DFT results

transition-state theory on HSE06-D3(BJ)//r2SCAN+rVV10 predicts that the etch step (*Ge)(*GeH)2GeCl + HF(g) → (*Ge)(*GeH)GeClF + *GeH2 (HF breaking the Ge-Ge chain bond) on hydrogen-terminated germanium (110) with one Ge-H bond per top-layer atom (periodic slab with a lateral area of 1.36 nm²) (remark: r2SCAN+rVV10 missed its lab check on barriers) has a common logarithm of the rate in s⁻¹ per empty site for crossing the barrier from the gas at 1 Torr and 25 °C of -34.3, a common logarithm of the rate in s⁻¹ per empty site for crossing the barrier from the gas at 1 Torr and 250 °C of -18.3, a common logarithm of the rate in s⁻¹ per empty site for crossing the barrier from the gas at 1 Torr and 600 °C of -9.6, a log10 of the rate constant in s⁻¹ for reaction from the adsorbed state at 25 °C of -29.2 and a log10 of the rate constant in s⁻¹ for reaction from the adsorbed state at 250 °C of -11.4. transition-state theory on rev-vdW-DF2//r2SCAN+rVV10 predicts that the etch step (*O)3Si(OH) + HF(g) → (*O)2SiF(OH) + *OH (HF breaking the Si-O back bond) on (10$\bar{1}$0) face of α-quartz SiO$_{2}$ carrying 7.6 vicinal silanol groups per nm² (periodic slab with a lateral area of 1.31 nm²) (remark: r2SCAN+rVV10 missed its lab check on barriers) has a common logarithm of the rate in s⁻¹ per empty site for crossing the barrier from the gas at 1 Torr and 25 °C of -20.0, a common logarithm of the rate in s⁻¹ per empty site for crossing the barrier from the gas at 1 Torr and 250 °C of -10.5, a common logarithm of the rate in s⁻¹ per empty site for crossing the barrier from the gas at 1 Torr and 600 °C of -5.4, a log10 of the rate constant in s⁻¹ for reaction from the adsorbed state at 25 °C of -19.7, a log10 of the rate constant in s⁻¹ for reaction from the adsorbed state at 250 °C of -6.0 and a log10 of the rate constant in s⁻¹ for reaction from the adsorbed state at 600 °C of 1.3. transition-state theory on rev-vdW-DF2//r2SCAN+rVV10 predicts that the reaction SiHCl3(g) → SiHCl2* + Cl* (dissociative adsorption) at two top atoms that face each other across a trough (bare Si and bare Si) on otherwise hydrogen-terminated Si(110) surface (1.25 nm² slab cell) (remark: r2SCAN+rVV10 missed its lab check on barriers) has a lg(r/s⁻¹) per free surface site, gas → TS, 1 Torr, 400 °C of 2.0, a lg(r/s⁻¹) per free surface site, gas → TS, 1 Torr, 600 °C of 1.9, a lg(r/s⁻¹) per free surface site, gas → TS, 1 Torr, 800 °C of 1.9, a lg(r/s⁻¹) per free surface site, gas → TS, 1 Torr, 1000 °C of 1.9, a log10 of the rate constant in s⁻¹ from the adsorbed state at 400 °C of 11.0 and a log10 of the rate constant in s⁻¹ from the adsorbed state at 600 °C of 11.2.